DFT results

Calculations on Ge₂SiSn (P4̄m2) with HSE03 (remark: doubtful: the step to a band edge, which was taken from another method's bands, may not hold here) yield a theoretical VBM–CBM gap of 0.4 eV.